compound	symmetry	case	theory	remark	result
w-aluminum nitride	-	titanium-zirconium pair (Ti_Al–Zr_Al), charge -2, atom: Zr with 5 N at 2.09 to 2.62 Å and 1 Ti at 2.60 Å, part of the defect	HSE06 ΔSCF on r2SCAN geometries	such values missed their lab check, which had only other elements	core-level Zr 3d binding-energy shift (relative to Zr on Al's site at charge +1) -4.95 eV
bilayer of a-Hf0.5Zr0.5O2 on top of a-SiO2	-	Zr atom (bonded to 5 O at 1.94 to 2.25 Å and 1 Si at 2.88 Å; 2.0 Å from the defect's centre; 1.2 Å into the amorphous Hf0.5Zr0.5O2 from the interface) at an O vacancy (charge 0; 0.3 Å into the amorphous Hf0.5Zr0.5O2 from the interface) in a stack	r2SCAN ΔSCF on HSE06 geometries	atoms' shifts narrowly missed their lab check; one small model of the interface	core-level Zr 3d binding-energy shift (relative to the same atom without the defect) -0.29 eV
beta-Ga2O3	C2/m	Al on Ga's site next to Zr on Ga's site, charge +1, on the Ga site with 6 O at 1.94 to 2.07 Å, atom: Zr with 6 O at 2.02 to 2.20 Å, part of the defect	PBEsol ΔSCF on r2SCAN geometries	such values missed their lab check, which had only other elements	core-level Zr 3d binding-energy shift (relative to Zr on Ga's site at charge +1) 0.02 eV
sapphire (alumina)	-	carbon-zirconium pair (C_O–Zr_Al), charge +1, atom: Zr with 5 O at 1.98 to 2.22 Å and 1 C at 2.16 Å, part of the defect	HSE06 ΔSCF on r2SCAN geometries	such values missed their lab check, which had only other elements	core-level Zr 3d binding-energy shift (relative to Zr on Al's site at charge +1) -1.15 eV
metal–insulator–metal stack of o-Hf0.5Zr0.5O2 and two W(001) contacts, enriched in oxygen by 6.0 atoms per nm²	-	Zr atom (bonded to 7 O at 2.06 to 2.28 Å; bonded to the added O; 2.7 Å into the orthorhombic Hf0.5Zr0.5O2 from the electrode's outer plane that the polarization points towards) at interstitial O (1.9 Å into the orthorhombic Hf0.5Zr0.5O2 from the electrode's outer plane that the polarization points towards) in a stack	LAK ΔSCF on r2SCAN geometries	atoms' shifts narrowly missed their lab check; one small model of the interface; the stack has a lower, rebuilt form; includes a wider rearrangement of the stack; without the defect, a final state screened by an electron from the metal, up to 1 eV under the poorly screened one; a final state screened by an electron from the metal, up to 1 eV under the poorly screened one	core-level Zr 3d binding-energy shift (relative to the same atom without the defect) -0.04 eV
amorphous ZrO2 on amorphous Al2O3	-	Zr atom (bonded to 6 O at 2.01 to 2.18 Å; 2.7 Å from the defect's centre; 3.0 Å into the amorphous ZrO2 from the interface) at interstitial H (charge +1; 4.1 Å into the amorphous ZrO2 from the interface) in a stack	r2SCAN ΔSCF on HSE06 geometries	atoms' shifts narrowly missed their lab check; one small model of the interface	core-level Zr 3d binding-energy shift (relative to the mean line inside the amorphous ZrO2 without the defect) 0.11 eV
bixbyite indium oxide	-	magnesium-zirconium pair (Mg_In–Zr_In), charge 0, on the In site with 6 O at 2.18 Å and the In site with 6 O at 2.13 to 2.23 Å, atom: Zr with 6 O at 2.05 to 2.20 Å, part of the defect	PBEsol ΔSCF on r2SCAN geometries	such values missed their lab check, which had only other elements	core-level Zr 3d binding-energy shift (relative to Zr on In's site at charge +1) -0.41 eV
m-hafnium oxide	-	tungsten-zirconium pair (W_Hf–Zr_Hf), charge +2, atom: Zr with 7 O at 2.04 to 2.28 Å, part of the defect	PBEsol ΔSCF on r2SCAN geometries	such values missed their lab check, which had only other elements	core-level Zr 3d binding-energy shift (relative to Zr on Hf's site at charge 0) 0.46 eV
ordered Hf0.5Zr0.5O2	Pc, monoclinic	lanthanum-vacancy pair (La_Zr–V_O), polar orthorhombic phase, Hf and Zr in alternate (001) planes, charge -1, on the O site with 2 Zr at 2.04 to 2.16 Å and 1 Hf at 2.13 Å, atom: Zr with 6 O at 2.03 to 2.27 Å, 2.2 Å from the defect	PBEsol ΔSCF on r2SCAN geometries	such values missed their lab check, which had only other elements	core-level Zr 3d binding-energy shift (relative to the perfect crystal) -1.13 eV
orthorhombic Hf0.5Zr0.5O2 between TiN(111) electrodes	-	Zr atom (bonded to 5 O at 2.17 to 2.34 Å; bonded to the added O; 2.5 Å into the orthorhombic Hf0.5Zr0.5O2 from the electrode's outer plane that the polarization points towards) at interstitial O (1.4 Å outside the electrode's outer plane that the polarization points towards) in a stack	r2SCAN ΔSCF	atoms' shifts narrowly missed their lab check; one small model of the interface; the stack's own moments are left out; without the defect, a final state screened by an electron from the metal, up to 1 eV under the poorly screened one; a final state screened by an electron from the metal, up to 1 eV under the poorly screened one	core-level Zr 3d binding-energy shift (relative to the same atom without the defect) 0.33 eV
baddeleyite (zirconia)	-	scandium-vacancy pair (Sc_Zr–V_O), charge +1, on the O site with 3 Zr at 2.05 to 2.16 Å, atom: Zr with 6 O at 2.03 to 2.16 Å, 2.3 Å from the defect	HSE06 ΔSCF on r2SCAN geometries	such values missed their lab check, which had only other elements	core-level Zr 3d binding-energy shift (relative to the perfect crystal) 0.36 eV
zircon-type ZrSiO4	-	oxygen–zirconium divacancy (V_O–V_Zr), charge 0, atom: Zr with 7 O at 1.97 to 2.24 Å, 3.7 Å from the defect	r2SCAN ΔSCF	such values missed their lab check, which had only other elements	core-level Zr 3d binding-energy shift (relative to the perfect crystal) -0.31 eV; initial-state part of the Zr 3d shift (relative to the perfect crystal) -0.40 eV; final-state (screening) part of the Zr 3d shift (relative to the perfect crystal) 0.09 eV